Calculated properties

formula; symmetry; method; mean atomic volume [Å3/atom]
YSe2Cl2; C2/m, no. 12; r2SCAN+rVV10; 29.8